* CdTe, ε$_{biax}$ = -0.5% in the (110) plane: PBEsol energy relative to the unstrained structure 0.466 meV atom⁻¹, average in-plane stress (σ$_{xx}$ + σ$_{yy}$)/2 (tensile > 0) -0.328 GPa
* monoclinic In$_{4}$Ga$_{3}$P$_{6}$As (space group Cm), applied [010]–[100] shear of +1.12%: PBEsol energy relative to the unstrained structure 0.443 meV atom⁻¹, shear stress 0.541 GPa
* trigonal ScInGa$_{2}$O$_{6}$ (space group P$\bar{3}$m1), ε$_{biax}$ = -3% in the (10$\bar{1}$0) plane: MACE-MPA-0+D3(BJ) (machine-learned potential) energy relative to the unstrained structure 17.05 meV atom⁻¹, average in-plane stress (σ$_{xx}$ + σ$_{yy}$)/2 (tensile > 0) -8.119 GPa
* rhombohedral Hf$_{2}$CN (space group R$\bar{3}$m), uniaxial strain ∥ [0001]: -0.75%: SevenNet-l3i5 (machine-learned potential) energy relative to the unstrained structure 0.706 meV atom⁻¹, uniaxial stress (tension positive) -2.474 GPa
* Ga$_{2}$TeSe, nanosheet, biaxial in-plane strain ε = +3%: MACE-MPA-0 (machine-learned potential) energy relative to the unstrained structure 11.94 meV atom⁻¹, mean normal membrane stress (tension positive) 1.756 N/m
* rutile MgF$_{2}$, ε$_{biax}$ = -0.8% in the (001) plane: PBE energy relative to the unstrained structure 1.138 meV atom⁻¹, average in-plane stress (σ$_{xx}$ + σ$_{yy}$)/2 (tensile > 0) -1.448 GPa
* orthorhombic Ag$_{3}$Cu$_{3}$Sn$_{2}$ (space group Pmm2), +2% (001) biaxial strain, out-of-plane dimension fixed: PBEsol (remark: doubtful) energy relative to the unstrained structure 8.605 meV atom⁻¹
* trigonal WMoS$_{3}$Te (space group P3m1), -4.5% (0001) biaxial strain, out-of-plane dimension fixed: LDA energy relative to the unstrained structure 74.25 meV atom⁻¹, average in-plane stress (σ$_{xx}$ + σ$_{yy}$)/2 (tensile > 0) -15.42 GPa
* orthorhombic CuGaCd (space group Pmmm), ε$_{biax}$ = -2.25% in the (001) plane: PET-MAD-S 1.6 (machine-learned potential) energy relative to the unstrained structure 10.58 meV atom⁻¹, average in-plane stress (σ$_{xx}$ + σ$_{yy}$)/2 (tensile > 0) -4.385 GPa
* monoclinic Co$_{3}$NiCu$_{4}$ (space group C2), ε$_{biax}$ = -1% in the (100) plane: MACE-MPA-0 (machine-learned potential) energy relative to the unstrained structure 2.599 meV atom⁻¹, average in-plane stress (σ$_{xx}$ + σ$_{yy}$)/2 (tensile > 0) -3.735 GPa
* monoclinic Ta$_{3}$NbO$_{10}$ (space group Pm), ε$_{biax}$ = -3.6% in the (001) plane: PET-OMAD-S (machine-learned potential) energy relative to the unstrained structure 21.67 meV atom⁻¹, average in-plane stress (σ$_{xx}$ + σ$_{yy}$)/2 (tensile > 0) -5.021 GPa
* tetragonal Sr$_{6}$PbSnO$_{2}$ (space group P4/mmm), uniaxial strain ∥ [100]: -1%: MACE-MPA-0+D3(BJ) (machine-learned potential) energy relative to the unstrained structure 0.701 meV atom⁻¹, uniaxial stress (tension positive) -0.842 GPa
* trigonal Sn$_{2}$GeSe$_{6}$ (space group P$\bar{3}$1m), ε$_{biax}$ = +2.4% in the (0001) plane: LDA energy relative to the unstrained structure 8.139 meV atom⁻¹, average in-plane stress (σ$_{xx}$ + σ$_{yy}$)/2 (tensile > 0) 1.840 GPa
* Zr2Ir (space group I4/mcm), +0.5% biaxial strain in the (001) plane: PET-MAD-S 1.6 (machine-learned potential) energy relative to the unstrained structure 0.955 meV atom⁻¹, average in-plane stress (σ$_{xx}$ + σ$_{yy}$)/2 (tensile > 0) 1.476 GPa
* MoTi3CN3 (space group Amm2), (001)-plane biaxial strain: -3%: GFN1-xTB (tight binding) energy relative to the unstrained structure 14.69 meV atom⁻¹, average in-plane stress (σ$_{xx}$ + σ$_{yy}$)/2 (tensile > 0) -4.747 GPa
* trigonal Sc$_{2}$Ge$_{2}$Te$_{5}$ (space group P$\bar{3}$m1), +3% strain along the [1$\bar{1}$00] axis, no transverse cell relaxation: rev-vdW-DF2 energy relative to the unstrained structure 5.717 meV atom⁻¹, uniaxial stress (tension positive) 2.142 GPa
* SnPtS2Se2 (space group Pm), +4.5% biaxial strain in the (001) plane: PBE+D3(BJ) energy relative to the unstrained structure 34.56 meV atom⁻¹, average in-plane stress (σ$_{xx}$ + σ$_{yy}$)/2 (tensile > 0) 5.716 GPa
* cubic BeLa$_{3}$PS$_{4}$ (space group P$\bar{4}$3m), ε$_{biax}$ = +3.6% in the (111) plane: PET-OMAD-S (machine-learned potential) energy relative to the unstrained structure 17.47 meV atom⁻¹, average in-plane stress (σ$_{xx}$ + σ$_{yy}$)/2 (tensile > 0) 3.066 GPa
* monoclinic SnGe$_{3}$Te$_{4}$ (space group C2/m), -3.6% strain along the [100] axis, no transverse cell relaxation: PBEsol energy relative to the unstrained structure 10.39 meV atom⁻¹, uniaxial stress (tension positive) -3.289 GPa
* anhydrite (CaSO$_{4}$) (space group Cmcm), ε$_{biax}$ = -3% in the (010) plane: PET-MAD-S 1.6 (machine-learned potential) energy relative to the unstrained structure 11.83 meV atom⁻¹, average in-plane stress (σ$_{xx}$ + σ$_{yy}$)/2 (tensile > 0) -5.299 GPa
* monoclinic Mg$_{3}$Cd$_{3}$S$_{4}$Se$_{2}$ (space group Cm), applied [010]–[001] shear of +2.25%: SevenNet-l3i5+D3(BJ) (machine-learned potential) energy relative to the unstrained structure 1.010 meV atom⁻¹, shear stress 0.733 GPa
* ZrO2 (space group P42/nmc), -1.5% biaxial strain in the (001) plane: rigid-ion Morse (force field) (remark: doubtful) energy relative to the unstrained structure 12.02 meV atom⁻¹, average in-plane stress (σ$_{xx}$ + σ$_{yy}$)/2 (tensile > 0) -11.95 GPa
* fergusonite LaNbO4 (space group C2/c), +3% biaxial strain in the (001) plane, other dimensions held: CHGNet 0.3.0 (machine-learned potential) energy relative to the unstrained structure 14.29 meV atom⁻¹, average in-plane stress (σ$_{xx}$ + σ$_{yy}$)/2 (tensile > 0) 5.213 GPa
* wurtzite InAs (space group P6$_{3}$mc), ε$_{biax}$ = -3% in the (0001) plane: PBE energy relative to the unstrained structure 20.04 meV atom⁻¹, average in-plane stress (σ$_{xx}$ + σ$_{yy}$)/2 (tensile > 0) -3.597 GPa
* trigonal PtS$_{2}$ (space group P$\bar{3}$m1), uniaxial strain ∥ [1$\bar{1}$00]: +1%: optB88-vdW energy relative to the unstrained structure 0.926 meV atom⁻¹, uniaxial stress (tension positive) 1.592 GPa
* W3MoO12 (space group Pmm2), -2.4% uniaxial strain along [010]: PET-OMAD-S (machine-learned potential) energy relative to the unstrained structure 5.056 meV atom⁻¹, uniaxial stress (tension positive) -4.815 GPa
* monoclinic MgZnO$_{2}$ (space group C2/m), ε$_{biax}$ = -1.5% in the (001) plane: PET-MAD-S 1.6 (machine-learned potential) energy relative to the unstrained structure 4.432 meV atom⁻¹, average in-plane stress (σ$_{xx}$ + σ$_{yy}$)/2 (tensile > 0) -5.123 GPa
* MgY2Te4 (space group P-6m2), -1% biaxial strain in the (0001) plane: MACE-MPA-0 (machine-learned potential) energy relative to the unstrained structure 1.529 meV atom⁻¹, average in-plane stress (σ$_{xx}$ + σ$_{yy}$)/2 (tensile > 0) -0.602 GPa
* HfSiC2 (space group P63mc), +3% uniaxial strain along [11-20]: CHGNet 0.3.0 (machine-learned potential) energy relative to the unstrained structure 5.148 meV atom⁻¹, uniaxial stress (tension positive) 4.454 GPa
* orthorhombic MgSiN$_{2}$, ε$_{biax}$ = +0.5% in the (010) plane: PET-OMAD-S (machine-learned potential) energy relative to the unstrained structure 0.436 meV atom⁻¹, average in-plane stress (σ$_{xx}$ + σ$_{yy}$)/2 (tensile > 0) 1.319 GPa
* orthorhombic K$_{4}$ZnP$_{2}$ (space group C222$_{1}$), ε$_{biax}$ = +4.5% in the (001) plane: LDA energy relative to the unstrained structure 15.61 meV atom⁻¹, average in-plane stress (σ$_{xx}$ + σ$_{yy}$)/2 (tensile > 0) 1.759 GPa
* orthorhombic FeNiB$_{2}$ (space group Pmn2$_{1}$), applied [001]–[010] shear of +6.75%: PET-MAD-S 1.6 (machine-learned potential) energy relative to the unstrained structure 12.43 meV atom⁻¹, shear stress 7.808 GPa